First-principles data

## reaction Ru(CH2CHCHCH2)(PhEt)* + O* → Ru(PhEt)* + CH2CHCHCH2O* on Ru(0001), PhEt: ethylbenzene
harmonic transition-state theory on RPBE//rev-vdW-DF2 results
remark: only an estimate, as no saddle converged
base-10 logarithm of the per-site forward rate constant in s⁻¹ at 200 °C and unit coverages: -9.1
base-10 logarithm of the per-site forward rate constant in s⁻¹ at 300 °C and unit coverages: -5.2
base-10 logarithm of the per-site forward rate constant in s⁻¹ at 400 °C and unit coverages: -2.5
lg(k_rev/s⁻¹) at 300 °C, site-normalised, unit coverages: -8.9

## reaction Ir(Me-amd)(CO)* → Ir(Me-amd)* + CO* on Ir(111), Me-amd: N,N'-dimethylacetamidinate
harmonic transition-state theory on optB88-vdW//rev-vdW-DF2 results
remark: the same calculation in rev-vdW-DF2 missed its lab check on barriers
lg(k_fwd/s⁻¹) at 200 °C: 9.3
lg(k_fwd/s⁻¹) at 300 °C: 10.3
lg(k_fwd/s⁻¹) at 400 °C: 11.0
lg(k_rev/s⁻¹) at 300 °C, site-normalised, unit coverages: 8.2

## *HCHO → *HCO + *H on C54-TiSi2(111) (Si-terminated)
harmonic transition-state theory on optB88-vdW//rev-vdW-DF2 results
remark: the same calculation in rev-vdW-DF2 missed its lab check on barriers
lg(k_fwd/s⁻¹) at 200 °C: 3.9
lg(k_fwd/s⁻¹) at 300 °C: 5.5
lg(k_fwd/s⁻¹) at 400 °C: 6.6
lg(k_rev/s⁻¹) at 300 °C, site-normalised, unit coverages: 6.7
log₁₀ of the surface reaction probability per collision from the gas phase at 300 °C: -0.1

## elementary step SiCl3N(CH3)2* → N(CH3)2* + SiCl3* on Si-terminated RhSi(011) in the MnP structure (b < a < c setting)
harmonic transition-state theory on rev-vdW-DF2 results
remark: this method missed its lab check on barriers; further bonds break past the saddle
lg(k_fwd/s⁻¹) at 200 °C: 7.5
lg(k_fwd/s⁻¹) at 300 °C: 8.3
lg(k_fwd/s⁻¹) at 400 °C: 8.9
lg(k_rev/s⁻¹) at 300 °C, site-normalised, unit coverages: 0.1
log₁₀ of the surface reaction probability per collision from the gas phase at 300 °C: -1.9

## CH3C(CH)OH* dissociation to CH3C(CH)O* + H* on the NiSi(111) surface exposing both Ni and Si
harmonic transition-state theory on rev-vdW-DF2 results
remark: this method missed its lab check on barriers
lg(k_fwd/s⁻¹) at 200 °C: 8.0
lg(k_fwd/s⁻¹) at 300 °C: 8.8
lg(k_fwd/s⁻¹) at 400 °C: 9.4
lg(k_rev/s⁻¹) at 300 °C, site-normalised, unit coverages: -3.1

## RhCl* + H* -> Rh* + HCl* on rhodium(211)
harmonic transition-state theory on RPBE//rev-vdW-DF2 results
remark: freeing the products takes more than this barrier; only an estimate, as no saddle converged; a reactant or product has no intact minimum
base-10 logarithm of the per-site forward rate constant in s⁻¹ at 200 °C and unit coverages: -3.8
base-10 logarithm of the per-site forward rate constant in s⁻¹ at 300 °C and unit coverages: -0.7
base-10 logarithm of the per-site forward rate constant in s⁻¹ at 400 °C and unit coverages: 1.5

## reaction Al(acac)(CH3)* → Al(acac)* + CH3* on Mo(110), acac: acetylacetonate
harmonic transition-state theory on r2SCAN+rVV10//rev-vdW-DF2 results
remark: the same calculation in rev-vdW-DF2 missed its lab check on barriers
lg(k_fwd/s⁻¹) at 200 °C: 1.0
lg(k_fwd/s⁻¹) at 300 °C: 3.0
lg(k_fwd/s⁻¹) at 400 °C: 4.4
lg(k_rev/s⁻¹) at 300 °C, site-normalised, unit coverages: 4.3

## CH3CCHCCH2* dissociation to CH3CCHCCH* + H* on the CoSi(100) surface exposing both Co and Si
harmonic transition-state theory on rev-vdW-DF2 results
remark: this method missed its lab check on barriers
lg(k_fwd/s⁻¹) at 200 °C: 10.8
lg(k_fwd/s⁻¹) at 300 °C: 11.2
lg(k_fwd/s⁻¹) at 400 °C: 11.5
lg(k_rev/s⁻¹) at 300 °C, site-normalised, unit coverages: 9.8

## CHNH* → CNH* + H* on the Si-terminated Mo5Si3(110) surface
harmonic transition-state theory on rev-vdW-DF2 results
remark: this method missed its lab check on barriers; the barrier may be too low, as DFT didn't follow the whole path; a much lower path may exist
lg(k_fwd/s⁻¹) at 200 °C: 2.3
lg(k_fwd/s⁻¹) at 300 °C: 4.5
lg(k_fwd/s⁻¹) at 400 °C: 6.1
lg(k_rev/s⁻¹) at 300 °C, site-normalised, unit coverages: 5.8

## the reaction CH2CHCCH* → CH2CHCC* + H* on Cu(111)
harmonic transition-state theory on RPBE//rev-vdW-DF2 results
lg(k_fwd/s⁻¹) at 200 °C: 1.6
lg(k_fwd/s⁻¹) at 300 °C: 3.9
lg(k_fwd/s⁻¹) at 400 °C: 5.6
lg(k_rev/s⁻¹) at 300 °C, site-normalised, unit coverages: 4.7
log₁₀ of the surface reaction probability per collision from the gas phase at 300 °C: -10.4

## the reaction CCCC* → CCC* + C* on Si-terminated CoSi2(111)
harmonic transition-state theory on RPBE//rev-vdW-DF2 results
remark: the surface itself rearranges; the saddle has no imaginary mode on a rigid slab
lg(k_fwd/s⁻¹) at 200 °C: -6.3
lg(k_fwd/s⁻¹) at 300 °C: -2.9
lg(k_fwd/s⁻¹) at 400 °C: -0.5
lg(k_rev/s⁻¹) at 300 °C, site-normalised, unit coverages: 9.1

## splitting of molecularly adsorbed H2 into 2 H adatoms on the Si-terminated PtSi(011) facet (axes ordered b < a < c)
harmonic transition-state theory on rev-vdW-DF2 results
remark: this method missed its lab check on barriers
lg(k_fwd/s⁻¹) at 200 °C: 6.1
lg(k_fwd/s⁻¹) at 300 °C: 6.7
lg(k_fwd/s⁻¹) at 400 °C: 7.1
lg(k_rev/s⁻¹) at 300 °C, site-normalised, unit coverages: -0.6
log₁₀ of the surface reaction probability per collision from the gas phase at 300 °C: -5.0

## breakdown of Al(CH3)F already adsorbed on Al/Ir-terminated IrAl(110) into AlF* and CH3*
harmonic transition-state theory on optB88-vdW//rev-vdW-DF2 results
remark: the same calculation in rev-vdW-DF2 missed its lab check on barriers
lg(k_fwd/s⁻¹) at 200 °C: 3.3
lg(k_fwd/s⁻¹) at 300 °C: 5.0
lg(k_fwd/s⁻¹) at 400 °C: 6.2
lg(k_rev/s⁻¹) at 300 °C, site-normalised, unit coverages: 5.9

## the reaction Al(CH2CHCH2)(CH3)* → Al(CH3)* + CH2CHCH2* on Al/Ni-terminated NiAl(110)
harmonic transition-state theory on optB88-vdW//rev-vdW-DF2 results
remark: the same calculation in rev-vdW-DF2 missed its lab check on barriers; no saddle was found on the path
lg(k_fwd/s⁻¹) at 200 °C: 8.9
lg(k_fwd/s⁻¹) at 300 °C: 9.6
lg(k_fwd/s⁻¹) at 400 °C: 10.1
lg(k_rev/s⁻¹) at 300 °C, site-normalised, unit coverages: 10.4

## the reaction SiHCH3* → SiCH3* + H* on Ni-terminated δ-Ni2Si(100) (axes b < a < c)
harmonic transition-state theory on optB88-vdW//rev-vdW-DF2 results
remark: the same calculation in rev-vdW-DF2 missed its lab check on barriers
lg(k_fwd/s⁻¹) at 200 °C: 10.4
lg(k_fwd/s⁻¹) at 300 °C: 10.9
lg(k_fwd/s⁻¹) at 400 °C: 11.3
lg(k_rev/s⁻¹) at 300 °C, site-normalised, unit coverages: 11.4

## the reaction SiI* + H* → HI* + Si* on Si-terminated hexagonal MoSi2(10-11)
harmonic transition-state theory on optB88-vdW//rev-vdW-DF2 results
remark: the same calculation in rev-vdW-DF2 missed its lab check on barriers; no saddle was found on the path
base-10 logarithm of the per-site forward rate constant in s⁻¹ at 200 °C and unit coverages: -2.9
base-10 logarithm of the per-site forward rate constant in s⁻¹ at 300 °C and unit coverages: 0.2
base-10 logarithm of the per-site forward rate constant in s⁻¹ at 400 °C and unit coverages: 2.4
lg(k_rev/s⁻¹) at 300 °C, site-normalised, unit coverages: 10.7

## Ta(NH2)F2* → Ta(NH)F2* + H* on the N-terminated ε-TaN(10-11) surface
harmonic transition-state theory on r2SCAN+rVV10//rev-vdW-DF2 results
remark: the same calculation in rev-vdW-DF2 missed its lab check on barriers
lg(k_fwd/s⁻¹) at 200 °C: 1.9
lg(k_fwd/s⁻¹) at 300 °C: 3.8
lg(k_fwd/s⁻¹) at 400 °C: 5.2
lg(k_rev/s⁻¹) at 300 °C, site-normalised, unit coverages: -6.8

## reaction vtms* → Si(CH3)3* + CH2CH* on Al-terminated θ-CuAl2(001), vtms: vinyltrimethylsilane, SiC5H12
harmonic transition-state theory on RPBE//rev-vdW-DF2 results
lg(k_fwd/s⁻¹) at 200 °C: -1.7
lg(k_fwd/s⁻¹) at 300 °C: 0.7
lg(k_fwd/s⁻¹) at 400 °C: 2.4
lg(k_rev/s⁻¹) at 300 °C, site-normalised, unit coverages: -0.5
log₁₀ of the surface reaction probability per collision from the gas phase at 300 °C: -13.1

## CHCNCH* dissociation to CHNCC* + H* on the CoAl(110) surface exposing both Al and Co
harmonic transition-state theory on RPBE//rev-vdW-DF2 results
lg(k_fwd/s⁻¹) at 200 °C: 2.7
lg(k_fwd/s⁻¹) at 300 °C: 4.6
lg(k_fwd/s⁻¹) at 400 °C: 5.9
lg(k_rev/s⁻¹) at 300 °C, site-normalised, unit coverages: 6.0

## CH3CCHCCH2* → CH3CCHCCH* + H* on the Si-terminated NiSi2(111) surface
harmonic transition-state theory on r2SCAN+rVV10//rev-vdW-DF2 results
remark: the same calculation in rev-vdW-DF2 missed its lab check on barriers
lg(k_fwd/s⁻¹) at 200 °C: -0.6
lg(k_fwd/s⁻¹) at 300 °C: 1.8
lg(k_fwd/s⁻¹) at 400 °C: 3.6
lg(k_rev/s⁻¹) at 300 °C, site-normalised, unit coverages: 5.3

## the reaction Mo(NH2)I3* → Mo(NH)I3* + H* on Mo/N-terminated β-Mo2N(001)
harmonic transition-state theory on optB88-vdW//rev-vdW-DF2 results
remark: the same calculation in rev-vdW-DF2 missed its lab check on barriers; the program warned about an electronic state; close to its periodic image, so may depend on the cell's size
lg(k_fwd/s⁻¹) at 200 °C: -0.3
lg(k_fwd/s⁻¹) at 300 °C: 2.1
lg(k_fwd/s⁻¹) at 400 °C: 3.8

## Hf(NH)Cl* dissociation to HfNCl* + H* on the HfN(100) surface exposing both Hf and N
harmonic transition-state theory on RPBE//rev-vdW-DF2 results
remark: the program warned about an electronic state; the barrier may be too low, as DFT didn't follow the whole path
lg(k_fwd/s⁻¹) at 200 °C: 1.6
lg(k_fwd/s⁻¹) at 300 °C: 3.5
lg(k_fwd/s⁻¹) at 400 °C: 4.9
lg(k_rev/s⁻¹) at 300 °C, site-normalised, unit coverages: 5.8

## the reaction Ti(NH3)(Cp)* → Ti(NH2)(Cp)* + H* on N/Ti-terminated TiN(100)
harmonic transition-state theory on r2SCAN+rVV10//rev-vdW-DF2 results
remark: the same calculation in rev-vdW-DF2 missed its lab check on barriers
lg(k_fwd/s⁻¹) at 200 °C: 9.6
lg(k_fwd/s⁻¹) at 300 °C: 10.0
lg(k_fwd/s⁻¹) at 400 °C: 10.3
lg(k_rev/s⁻¹) at 300 °C, site-normalised, unit coverages: 0.8

## *NH3 + *I → *NH2 + *HI on the mixed Al/Sc-terminated Al3Sc(111) surface
harmonic transition-state theory on r2SCAN+rVV10//rev-vdW-DF2 results
remark: the same calculation in rev-vdW-DF2 missed its lab check on barriers
base-10 logarithm of the per-site forward rate constant in s⁻¹ at 200 °C and unit coverages: -4.7
base-10 logarithm of the per-site forward rate constant in s⁻¹ at 300 °C and unit coverages: -1.8
base-10 logarithm of the per-site forward rate constant in s⁻¹ at 400 °C and unit coverages: 0.2
lg(k_rev/s⁻¹) at 300 °C, site-normalised, unit coverages: 10.4